Computed values

r2SCAN+D3(BJ) run on Pt2IrS6 [C2/m, monoclinic] finished: unit cell dimension a = 10.79 angstrom, unit-cell parameter b = 3.524 angstrom, lattice constant c = 9.794 angstrom
r2SCAN meta-GGA run on stannite ZnCu2GeS4 [I-42m, tetragonal], Pt replacing Ge, 1 in every 4 substituted finished: unit cell dimension a = 5.324 angstrom, lattice constant c = 10.46 angstrom, mean dopant–neighbour distance over the 4 closest atoms = 2.309 angstrom, volume change per atom = 0.084 %
r2SCAN meta-GGA run on Ga3P2As [Cc, monoclinic] finished: unit cell dimension a = 6.761 angstrom, unit-cell parameter b = 11.71 angstrom, lattice constant c = 6.760 angstrom
r2SCAN meta-GGA run on ordered Cd0.875Zn0.125Te [P3m1, trigonal] finished: unit cell dimension a = 4.589 angstrom, lattice constant c = 30.21 angstrom